Calculated properties

CaLaRu$_2$Sn$_2$ [P4mm], +1.5% biaxial strain parallel to (001) by HSE12s → lowest optical phonon at the zone centre (negative if imaginary) 83.80 cm⁻¹
SnAs$_3$ [Pmm2] by HSEsol → lowest optical phonon at the zone centre (negative if imaginary) -114.5 cm⁻¹
zinc-blende AlAs [F-43m], +1% biaxial strain in the (111) plane by PBEsol+D4 → lowest optical phonon at the zone centre (negative if imaginary) 353.1 cm⁻¹, mean electronic relative permittivity 9.508, long-wavelength refractive index (mean over directions) 3.083, birefringence (extraordinary less ordinary index) -0.021 [measured: unstrained AlAs (F-43m): refractive index 3.2 (300 K); unstrained AlAs (zincblende, F-43m): electronic permittivity 8.16]
KNa$_2$TlBrCl$_3$ [Pm], -3% biaxial strain parallel to (001) by DFT (r2SCAN) → lowest optical phonon at the zone centre (negative if imaginary) 45.97 cm⁻¹
Na2Li2SSe [P4mm] by DFT-PBEsol → lowest optical phonon at the zone centre (negative if imaginary) 111.6 cm⁻¹, mean lattice thermal conductivity at 300 K 2.599 W/(m K), lattice thermal conductivity across the c axis at 300 K 2.901 W/(m K), lattice thermal conductivity along the c axis at 300 K 1.994 W/(m K), mean lattice thermal conductivity at 300 K with a single isotope of each element 2.671 W/(m K), mean electronic relative permittivity 4.277
Nb$_2$FeMn [Fm-3m] by DFT (LDA) → lowest optical phonon at the zone centre (negative if imaginary) 206.7 cm⁻¹
MgYPdRh [F-43m] by DFT-PBEsol → lowest optical phonon at the zone centre (negative if imaginary) 114.2 cm⁻¹
SnAu$_2$InSb$_2$ [P-4m2] by DFT-PBEsol → lowest optical phonon at the zone centre (negative if imaginary) 44.40 cm⁻¹
PbSnTe$_2$ [Pmmn] by DFT (r2SCAN) → lowest optical phonon at the zone centre (negative if imaginary) -43.37 cm⁻¹
1T-TaS$_2$ by LDA+SOC → lowest optical phonon at the zone centre (negative if imaginary) 233.6 cm⁻¹
L12 Ni3Co [Pm-3m] by EAM (force field) → lowest optical phonon at the zone centre (negative if imaginary) 210.9 cm⁻¹
Ti$_4$AuCu [P4/mmm] by PET-OMat-S (machine-learned potential) → lowest optical phonon at the zone centre (negative if imaginary) 79.16 cm⁻¹
Li$_3$ScBi$_2$ [P-3m1] by DFT (r2SCAN) → lowest optical phonon at the zone centre (negative if imaginary) 71.16 cm⁻¹
MgSi$_2$O$_5$ [Cmcm] by DFT-PBEsol → lowest optical phonon at the zone centre (negative if imaginary) 156.6 cm⁻¹, mean electronic relative permittivity 3.183, long-wavelength refractive index (mean over directions) 1.784
C$_6$N$_4$ [P2$_1$/c], external pressure of 1.5 GPa by r²SCAN+D3(BJ) → lowest optical phonon at the zone centre (negative if imaginary) 53.52 cm⁻¹
B2 CoAl [Pm-3m], +2% biaxial strain parallel to (111) by AM05 → lowest optical phonon at the zone centre (negative if imaginary) 313.9 cm⁻¹